Simulation summary

ZrN(100) + 19.1 H/nm² (adsorbed on the bare surface), periodic surface cell, 0.84 nm² in area; r2SCAN+rVV10 (remark: a rebuilt layer, which a real surface needn't reach; from a provisional projection); mean ICOHP in the starting surface of the zirconium–nitrogen back bonds that remain intact, surface Zr subsequently bonded to 1 added H -3.44 eV; post-modification mean ICOHP of surviving back bonds to N at surface Zr bonded to 1 added H -3.45 eV